Relaxed structures from a DFT study of Ti on Ge's site at the 90° Shockley partial in Ge (Fd-3m)

They can include metastable forms and reference structures, such as a clean host or a free molecule. Learned potentials proposed many of the starting structures, and made any amorphous part.

The defect in the dipole's cell (Ge575Ti), relaxed in r2SCAN:
576
Lattice="19.6666 -19.7399 -0.006 21.9507 19.7399 -0.0039 0 0 16.0607" pbc="T T T"
Ge 17.166 -13.575 0.033
Ge 24.103 -13.559 0.037
Ge 19.482 -12.749 0.029
Ge 26.37 -12.689 0.031
Ge 12.453 -10.285 0.027
Ge 7.801 -6.944 0.049
Ge 10.133 -6.04 0.045
Ge 32.064 6.048 0.047
Ge 34.397 6.948 0.037
Ge 27.415 9.457 -0.002
Ge 29.754 10.292 0.028
Ge 15.836 12.69 0.028
Ge 22.711 12.742 0.028
Ge 18.098 13.566 0.024
Ge 25.022 13.565 0.039
Ge 21.929 -16.857 0.086
Ge 17.251 -16.042 0.064
Ge 10.122 -3.517 0.067
Ge 5.272 -2.869 0.104
Ge 33.165 -2.92 0.074
Ge 39.52 -0.428 0.111
Ge 37.089 0.374 0.093
Ge 36.882 2.857 0.055
Ge 9.038 3.028 0.115
Ge 32.056 3.518 0.057
Ge 4.533 3.728 0.093
Ge 17.996 16.02 0.065
Ge 24.916 16.026 0.077
Ge 20.265 16.863 0.07
Ge 2.571 0.422 0.179
Ge 4.93 -0.41 0.257
Ge 9.487 0.65 0.544
Ge 32.408 -0.584 0.692
Ge 11.865 0.665 1.494
Ge 30.157 -0.713 1.67
Ge 16.454 -0.417 1.772
Ge 18.817 0.407 1.84
Ge 25.718 0.431 1.84
Ge 29.777 -10.225 1.945
Ge 32.091 -7.093 1.947
Ge 20.667 -6.167 1.95
Ge 27.509 -6.217 1.935
Ge 27.548 -3.789 1.909
Ge 20.78 -3.705 1.914
Ge 13.734 -3.63 1.9
Ge 29.849 -3.106 1.902
Ge 16.138 -2.866 1.898
Ge 23.112 -2.862 1.91
Ge 23.376 -0.407 1.87
Ge 19.104 2.859 1.898
Ge 26.059 2.878 1.927
Ge 12.306 3.046 1.867
Ge 21.436 3.702 1.913
Ge 28.454 3.659 1.943
Ge 14.62 3.75 1.884
Ge 14.678 6.19 1.925
Ge 21.546 6.164 1.948
Ge 16.98 6.989 1.947
Ge 10.12 7.1 1.942
Ge 13.662 -13.59 2.05
Ge 20.65 -13.572 2.042
Ge 15.988 -12.75 2.037
Ge 22.944 -12.743 2.037
Ge 15.969 -10.276 2.004
Ge 22.908 -10.289 1.997
Ge 18.299 -9.458 1.993
Ge 25.198 -9.451 1.989
Ge 11.288 -9.422 2.037
Ge 18.337 -6.992 1.955
Ge 25.213 -7.011 1.954
Ge 11.306 -6.911 2.04
Ge 34.352 -6.225 2.02
Ge 13.666 -6.115 1.957
Ge 28.535 6.137 1.981
Ge 7.849 6.256 2.05
Ge 30.897 6.926 2.042
Ge 23.876 6.993 1.96
Ge 17.001 9.434 1.982
Ge 30.918 9.436 2.039
Ge 23.91 9.458 1.995
Ge 12.435 10.233 1.951
Ge 19.291 10.279 1.99
Ge 26.238 10.28 2.009
Ge 19.25 12.737 2.025
Ge 26.214 12.753 2.04
Ge 21.542 13.569 2.037
Ge 18.454 -16.856 2.077
Ge 20.751 -16.029 2.081
Ge 6.588 -6.145 2.06
Ge 34.294 -3.782 2.059
Ge 6.508 -3.67 2.096
Ge 36.523 -2.884 2.082
Ge 8.828 -2.768 2.113
Ge 40.667 0.416 2.121
Ge 33.359 2.787 2.109
Ge 5.685 2.896 2.11
Ge 35.684 3.672 2.072
Ge 7.907 3.824 2.109
Ge 21.431 16.027 2.075
Ge 23.722 16.856 2.087
Ge 1.425 -0.424 2.157
Ge 36.105 -0.438 2.212
Ge 6.049 0.445 2.283
Ge 8.428 -0.326 2.479
Ge 33.727 0.344 2.502
Ge 12.934 -0.312 3.579
Ge 29.215 0.322 3.713
Ge 26.839 -0.424 3.817
Ge 15.336 0.422 3.758
Ge 28.629 -7.034 3.945
Ge 30.946 -6.333 3.946
Ge 30.943 -3.934 3.923
Ge 17.287 -3.701 3.914
Ge 24.213 -3.695 3.926
Ge 19.648 -2.878 3.919
Ge 26.527 -2.876 3.91
Ge 12.564 -2.762 3.899
Ge 19.924 -0.423 3.865
Ge 22.27 0.426 3.882
Ge 29.633 2.776 3.929
Ge 15.671 2.869 3.884
Ge 22.561 2.88 3.926
Ge 17.993 3.685 3.91
Ge 24.917 3.712 3.937
Ge 11.256 3.931 3.899
Ge 18.096 6.143 3.946
Ge 11.261 6.332 3.938
Ge 13.577 7.031 3.938
Ge 19.492 -12.74 4.045
Ge 26.367 -12.695 4.046
Ge 12.455 -10.282 4.043
Ge 19.461 -10.278 4.007
Ge 26.337 -10.261 4
Ge 21.772 -9.452 4
Ge 28.628 -9.451 3.957
Ge 14.795 -9.45 4.008
Ge 14.827 -6.965 3.97
Ge 21.804 -6.991 3.964
Ge 17.182 -6.167 3.958
Ge 24.113 -6.154 3.958
Ge 25.026 6.177 3.971
Ge 20.405 6.986 3.959
Ge 27.376 6.984 3.988
Ge 13.58 9.449 3.958
Ge 20.437 9.447 3.991
Ge 27.411 9.465 4.018
Ge 15.868 10.265 3.987
Ge 22.747 10.278 4.005
Ge 29.752 10.296 4.045
Ge 15.835 12.704 4.024
Ge 22.714 12.741 4.037
Ge 18.105 13.564 4.038
Ge 21.926 -16.858 4.094
Ge 17.28 -16.022 4.084
Ge 17.18 -13.56 4.05
Ge 24.099 -13.563 4.051
Ge 7.8 -6.94 4.065
Ge 10.133 -6.039 4.06
Ge 10.122 -3.516 4.083
Ge 33.162 -3.012 4.093
Ge 5.275 -2.867 4.113
Ge 36.921 2.882 4.09
Ge 9.036 3.028 4.13
Ge 32.078 3.533 4.085
Ge 4.531 3.725 4.105
Ge 32.069 6.055 4.061
Ge 34.405 6.952 4.053
Ge 25.024 13.566 4.051
Ge 18.006 16.017 4.083
Ge 24.921 16.028 4.087
Ge 20.273 16.863 4.091
Ge 39.603 -0.417 4.16
Ge 2.566 0.42 4.17
Ge 37.241 0.42 4.193
Ge 4.927 -0.409 4.255
Ge 32.702 -0.644 4.576
Ge 9.484 0.65 4.559
Ge 11.861 0.665 5.508
Ge 30.349 -0.658 5.6
Ge 16.455 -0.417 5.795
Ge 25.754 0.423 5.848
Ge 27.531 -6.189 5.949
Ge 27.59 -3.751 5.921
Ge 20.779 -3.703 5.933
Ge 13.734 -3.628 5.916
Ge 29.903 -3.044 5.91
Ge 16.14 -2.865 5.916
Ge 23.111 -2.861 5.931
Ge 23.399 -0.408 5.883
Ge 18.818 0.409 5.871
Ge 19.101 2.861 5.919
Ge 26.073 2.873 5.935
Ge 12.304 3.047 5.882
Ge 28.475 3.646 5.943
Ge 21.433 3.703 5.937
Ge 14.618 3.752 5.9
Ge 14.677 6.192 5.943
Ge 15.973 -10.271 6.021
Ge 22.918 -10.277 6.012
Ge 29.775 -10.231 5.961
Ge 18.302 -9.455 6.01
Ge 25.209 -9.436 6.004
Ge 32.09 -7.1 5.959
Ge 18.338 -6.99 5.972
Ge 25.231 -6.992 5.969
Ge 34.363 -6.257 6.036
Ge 20.668 -6.165 5.968
Ge 13.667 -6.114 5.973
Ge 28.542 6.13 5.988
Ge 21.543 6.165 5.967
Ge 16.981 6.985 5.954
Ge 23.872 6.996 5.982
Ge 10.118 7.096 5.958
Ge 17.006 9.428 5.983
Ge 23.907 9.462 6.013
Ge 12.433 10.227 5.965
Ge 19.296 10.274 6.002
Ge 26.235 10.284 6.028
Ge 19.262 12.729 6.034
Ge 21.553 13.564 6.049
Ge 18.48 -16.845 6.097
Ge 20.77 -16.017 6.098
Ge 13.669 -13.582 6.068
Ge 20.662 -13.561 6.058
Ge 15.996 -12.744 6.054
Ge 22.955 -12.733 6.053
Ge 11.29 -9.419 6.052
Ge 11.306 -6.909 6.056
Ge 6.584 -6.139 6.075
Ge 34.306 -3.824 6.075
Ge 6.505 -3.665 6.111
Ge 36.527 -2.892 6.092
Ge 8.825 -2.766 6.128
Ge 40.759 0.432 6.142
Ge 33.383 2.782 6.123
Ge 5.679 2.894 6.125
Ge 35.702 3.683 6.093
Ge 7.903 3.821 6.125
Ge 7.846 6.252 6.065
Ge 30.901 6.929 6.056
Ge 30.919 9.439 6.054
Ge 26.211 12.757 6.058
Ge 21.45 16.02 6.084
Ge 23.736 16.855 6.101
Ge 1.48 -0.42 6.178
Ge 36.167 -0.438 6.24
Ge 6.034 0.442 6.296
Ge 8.42 -0.324 6.491
Ge 33.792 0.339 6.47
Ge 12.928 -0.312 7.593
Ge 29.31 0.33 7.688
Ge 26.91 -0.413 7.819
Ge 15.327 0.423 7.772
Ge 30.962 -3.928 7.931
Ge 17.291 -3.698 7.932
Ge 24.233 -3.686 7.94
Ge 19.654 -2.875 7.939
Ge 26.552 -2.859 7.923
Ge 12.561 -2.761 7.914
Ge 19.951 -0.422 7.887
Ge 22.314 0.422 7.909
Ge 29.655 2.785 7.94
Ge 15.669 2.868 7.9
Ge 22.573 2.879 7.941
Ge 17.988 3.693 7.927
Ge 11.254 3.93 7.915
Ge 19.468 -10.272 8.023
Ge 26.34 -10.257 8.016
Ge 14.799 -9.445 8.024
Ge 21.78 -9.445 8.016
Ge 28.63 -9.446 7.971
Ge 14.83 -6.961 7.986
Ge 21.814 -6.984 7.98
Ge 28.635 -7.027 7.96
Ge 30.951 -6.328 7.956
Ge 17.185 -6.164 7.975
Ge 24.125 -6.145 7.973
Ge 24.933 3.702 7.951
Ge 18.091 6.152 7.964
Ge 25.031 6.17 7.985
Ge 11.259 6.332 7.955
Ge 13.574 7.035 7.956
Ge 20.403 6.988 7.976
Ge 27.383 6.973 8
Ge 20.436 9.447 8.008
Ge 13.578 9.455 7.978
Ge 27.413 9.459 8.031
Ge 15.879 10.236 7.996
Ge 22.745 10.281 8.024
Ge 15.86 12.661 8.023
Ge 18.119 13.551 8.045
Ge 21.929 -16.856 8.117
Ge 17.297 -16.013 8.101
Ge 17.19 -13.552 8.066
Ge 24.102 -13.56 8.068
Ge 19.501 -12.733 8.06
Ge 26.37 -12.691 8.062
Ge 12.459 -10.276 8.058
Ge 7.797 -6.935 8.077
Ge 10.131 -6.036 8.075
Ge 10.119 -3.514 8.098
Ge 33.192 -3.046 8.101
Ge 5.274 -2.868 8.134
Ge 36.946 2.885 8.105
Ge 9.034 3.028 8.145
Ge 32.095 3.538 8.094
Ge 4.533 3.727 8.125
Ge 32.08 6.062 8.072
Ge 34.413 6.96 8.069
Ge 29.749 10.304 8.055
Ge 22.713 12.742 8.057
Ge 25.023 13.568 8.071
Ge 18.03 16.003 8.079
Ge 24.92 16.029 8.108
Ge 20.293 16.857 8.095
Ge 39.68 -0.417 8.154
Ge 2.575 0.423 8.207
Ge 37.357 0.431 8.167
Ge 4.931 -0.409 8.284
Ge 32.741 -0.67 8.514
Ge 9.477 0.65 8.575
Ge 11.856 0.664 9.524
Ge 30.427 -0.626 9.617
Ge 16.451 -0.416 9.804
Ge 20.796 -3.697 9.949
Ge 27.614 -3.733 9.936
Ge 13.732 -3.627 9.931
Ge 29.928 -3.007 9.91
Ge 16.136 -2.864 9.93
Ge 23.136 -2.854 9.949
Ge 23.467 -0.405 9.91
Ge 18.812 0.412 9.874
Ge 25.86 0.414 9.889
Ge 19.102 2.864 9.931
Ge 12.302 3.045 9.898
Ge 14.617 3.75 9.915
Ge 21.436 3.706 9.948
Ge 15.978 -10.265 10.036
Ge 22.922 -10.274 10.029
Ge 29.777 -10.222 9.978
Ge 18.308 -9.45 10.026
Ge 25.214 -9.429 10.02
Ge 32.09 -7.075 9.981
Ge 18.345 -6.985 9.988
Ge 25.243 -6.982 9.985
Ge 34.391 -6.312 10.029
Ge 20.678 -6.159 9.984
Ge 27.544 -6.173 9.964
Ge 13.666 -6.112 9.988
Ge 34.367 -3.902 10.038
Ge 26.094 2.871 9.952
Ge 28.491 3.635 9.964
Ge 28.549 6.124 10.003
Ge 14.676 6.189 9.957
Ge 21.544 6.167 9.981
Ge 16.979 6.99 9.977
Ge 23.874 6.995 9.994
Ge 10.119 7.102 9.975
Ge 17.002 9.434 10.012
Ge 23.908 9.46 10.027
Ge 12.43 10.246 9.987
Ge 19.294 10.273 10.02
Ge 26.237 10.28 10.042
Ge 18.472 -16.85 10.121
Ge 20.765 -16.019 10.119
Ge 13.681 -13.576 10.082
Ge 20.662 -13.562 10.076
Ge 16.004 -12.738 10.069
Ge 22.955 -12.73 10.07
Ge 11.29 -9.414 10.065
Ge 11.305 -6.906 10.07
Ge 6.586 -6.142 10.093
Ge 6.505 -3.667 10.13
Ge 36.563 -2.911 10.084
Ge 8.824 -2.767 10.145
Ge 33.406 2.796 10.129
Ge 5.682 2.897 10.144
Ge 35.719 3.689 10.108
Ge 7.905 3.825 10.142
Ge 7.848 6.258 10.082
Ge 30.898 6.947 10.056
Ge 30.917 9.451 10.06
Ge 19.258 12.725 10.054
Ge 26.212 12.754 10.074
Ge 21.548 13.566 10.069
Ge 21.441 16.022 10.107
Ge 23.73 16.857 10.123
Ge 1.466 -0.419 10.211
Ge 36.315 -0.442 10.185
Ge 40.735 0.426 10.187
Ge 6.04 0.444 10.319
Ge 33.988 0.366 10.277
Ge 8.422 -0.325 10.512
Ge 12.928 -0.312 11.607
Ge 29.536 0.292 11.84
Ge 15.329 0.423 11.786
Ge 17.289 -3.698 11.943
Ge 19.651 -2.874 11.946
Ge 12.56 -2.761 11.93
Ge 26.585 -2.849 11.949
Ge 19.939 -0.421 11.885
Ge 27.046 -0.419 11.873
Ge 22.296 0.425 11.894
Ge 15.67 2.869 11.914
Ge 17.989 3.692 11.941
Ge 11.255 3.93 11.93
Ge 19.467 -10.275 12.039
Ge 26.35 -10.242 12.032
Ge 14.798 -9.443 12.038
Ge 21.78 -9.444 12.031
Ge 28.642 -9.424 11.989
Ge 14.83 -6.96 12
Ge 21.82 -6.983 11.996
Ge 28.653 -6.996 11.978
Ge 30.965 -6.26 11.982
Ge 17.184 -6.164 11.988
Ge 24.135 -6.139 11.99
Ge 30.963 -3.832 11.968
Ge 24.256 -3.68 11.958
Ge 33.272 -3.125 12.041
Ge 29.683 2.779 11.959
Ge 22.574 2.88 11.95
Ge 24.935 3.704 11.96
Ge 18.093 6.151 11.98
Ge 25.032 6.171 11.997
Ge 11.26 6.331 11.969
Ge 13.576 7.032 11.969
Ge 20.403 6.99 11.992
Ge 27.386 6.971 12.014
Ge 20.435 9.45 12.027
Ge 13.578 9.452 11.989
Ge 27.415 9.456 12.046
Ge 15.872 10.255 12.028
Ge 22.746 10.28 12.038
Ge 21.932 -16.854 12.135
Ge 17.273 -16.028 12.123
Ge 17.18 -13.563 12.084
Ge 24.106 -13.553 12.084
Ge 19.494 -12.739 12.078
Ge 26.374 -12.681 12.078
Ge 12.46 -10.271 12.07
Ge 7.799 -6.941 12.096
Ge 10.132 -6.038 12.091
Ge 10.12 -3.516 12.114
Ge 36.916 2.86 12.137
Ge 32.082 3.591 12.083
Ge 4.536 3.731 12.141
Ge 32.077 6.095 12.061
Ge 34.412 6.968 12.077
Ge 29.752 10.295 12.075
Ge 15.841 12.687 12.073
Ge 22.712 12.741 12.073
Ge 18.111 13.546 12.066
Ge 25.022 13.566 12.086
Ge 18.012 15.991 12.105
Ge 24.917 16.028 12.125
Ge 20.274 16.857 12.12
Ge 5.272 -2.868 12.151
Ge 39.619 -0.422 12.2
Ge 2.572 0.423 12.23
Ge 9.035 3.028 12.161
Ge 33.332 -0.735 12.334
Ge 4.929 -0.409 12.304
Ge 37.261 0.392 12.258
Ge 9.482 0.65 12.591
Ge 11.86 0.665 13.54
Ge 16.453 -0.416 13.817
Ge 25.79 0.414 13.844
Ge 13.733 -3.629 13.945
Ge 16.138 -2.865 13.943
Ge 30.667 -0.494 13.934
Ge 23.421 -0.409 13.89
Ge 18.816 0.41 13.885
Ge 19.103 2.862 13.944
Ge 12.305 3.046 13.912
Ge 14.619 3.751 13.93
Ge 15.965 -10.281 14.05
Ge 22.928 -10.267 14.043
Ge 29.774 -10.228 13.991
Ge 18.296 -9.461 14.039
Ge 25.223 -9.415 14.035
Ge 32.08 -7.091 13.989
Ge 18.337 -6.993 14
Ge 25.26 -6.963 14.001
Ge 20.668 -6.166 13.994
Ge 13.666 -6.114 14.003
Ge 27.568 -6.138 13.986
Ge 20.784 -3.703 13.956
Ge 27.672 -3.683 13.963
Ge 23.119 -2.86 13.952
Ge 29.996 -2.901 13.987
Ge 26.088 2.866 13.959
Ge 28.492 3.629 13.976
Ge 21.436 3.704 13.959
Ge 28.549 6.117 14.016
Ge 14.678 6.191 13.971
Ge 21.545 6.166 13.995
Ge 16.98 6.991 13.993
Ge 23.875 6.994 14.007
Ge 10.118 7.098 13.988
Ge 17.001 9.435 14.031
Ge 23.908 9.46 14.042
Ge 12.428 10.234 13.992
Ge 19.292 10.278 14.039
Ge 18.469 -16.853 14.134
Ge 20.763 -16.019 14.132
Ge 13.647 -13.602 14.094
Ge 20.661 -13.561 14.09
Ge 15.977 -12.759 14.082
Ge 22.957 -12.726 14.085
Ge 11.29 -9.42 14.082
Ge 11.306 -6.91 14.086
Ge 34.352 -6.264 14.085
Ge 6.586 -6.143 14.108
Ge 34.311 -3.834 14.131
Ge 6.505 -3.669 14.145
Ge 36.534 -2.902 14.101
Ge 35.88 -0.512 14.11
Ge 33.284 2.743 14.086
Ge 35.632 3.653 14.113
Ge 7.847 6.254 14.096
Ge 30.906 6.923 14.081
Ge 30.92 9.433 14.082
Ge 26.237 10.28 14.055
Ge 19.253 12.733 14.077
Ge 26.212 12.753 14.088
Ge 21.545 13.565 14.085
Ge 21.435 16.02 14.122
Ge 23.724 16.855 14.139
Ge 8.825 -2.767 14.161
Ge 1.454 -0.423 14.231
Ge 40.716 0.421 14.205
Ge 5.683 2.895 14.159
Ge 7.905 3.823 14.157
Ge 6.042 0.443 14.335
Ge 8.424 -0.325 14.527
Ti 33.275 0.223 14.552
Ge 12.932 -0.313 15.622
Ge 29.172 0.329 15.772
Ge 15.332 0.422 15.8
Ge 12.562 -2.762 15.944
Ge 19.939 -0.424 15.897
Ge 26.812 -0.411 15.882
Ge 22.294 0.423 15.906
Ge 15.671 2.868 15.928
Ge 11.257 3.931 15.945
Ge 26.342 -10.254 16.046
Ge 21.771 -9.454 16.044
Ge 28.632 -9.441 16.001
Ge 14.827 -6.966 16.015
Ge 21.806 -6.992 16.006
Ge 28.639 -7.021 15.992
Ge 30.955 -6.318 15.994
Ge 17.182 -6.167 16.003
Ge 24.117 -6.151 16.001
Ge 30.973 -3.914 15.978
Ge 17.288 -3.701 15.957
Ge 24.224 -3.694 15.964
Ge 19.65 -2.878 15.96
Ge 26.538 -2.864 15.954
Ge 29.611 2.771 16.012
Ge 22.571 2.878 15.963
Ge 17.991 3.69 15.955
Ge 24.931 3.702 15.969
Ge 18.094 6.149 15.995
Ge 25.033 6.17 16.01
Ge 11.261 6.333 15.983
Ge 13.576 7.034 15.983
Ge 20.404 6.988 16.006
Ge 27.385 6.972 16.025
Ge 20.436 9.449 16.042
Ge 13.577 9.454 16.002
Ge 15.869 10.257 16.044
Ge 19.458 -10.284 16.051
Ge 14.792 -9.452 16.053
Ge 22.746 10.28 16.053
